Simulation summary

Compound; Symmetry; Theory; Formation energy per atom [eV per atom]
Ta₂CrRu; P4/mmm, No. 123; r2SCAN meta-GGA; -0.26
SrPt₂GaSi; P4/nmm, No. 129; r2SCAN meta-GGA; -0.94
Sc3Ru4Sn; R-3m; r2SCAN meta-GGA; -0.55
La₂PdZn₄Si₃; P-4m2, No. 115; r2SCAN meta-GGA; -0.56
Ca₆Cu₃N₅; P4₂mc, No. 105; r2SCAN meta-GGA; -0.76
C9H13NO3S2; Pmn21; r2SCAN+rVV10; -0.26
SrAgScTe₃; P2₁/m, No. 11; r2SCAN+rVV10; -1.31
Na₂InUTe₄; P2/m, No. 10; r2SCAN+rVV10; -0.92